Simulation summary

amorphous InGaZnO4 (cooled at 3 K/ps), Ga atom (bonded to 5 O at 1.87 to 2.07 Å), defect-free, quenched sample 4; LAK on r²SCAN geometries (remark: such values missed their lab check; a learned potential made the glass); ⁷¹Ga C_Q 8.1 MHz